| Compound | System | Functional | Remark | Minimum segregation energy over all sites, relative to the most stable bulk W site (negative if bound) [eV] |
|---|---|---|---|---|
| C at the Σ3 (112)[1-10] symmetric tilt grain boundary (coherent twin) in bcc W | 1.36 solute atoms per nm² | GGA-PBEsol | the same calculation in r2SCAN missed its lab check | -1.67 |